Calculated properties

rev-vdW-DF2 run on alpha-PbO (space group P4/nmm) (remark: doubtful) finished: unit-cell parameter c = 5.039 Å; vs experiment: c = 5.023 Å (red tetragonal)
PBEsol run on Te2MoO9 (space group P4/mmm) (remark: doubtful) finished: unit-cell parameter c = 11.39 Å